Computed values

GeS, sheet / DFT (PBEsol) / lattice constant a 3.752 Å / height between the outermost atoms 2.407 Å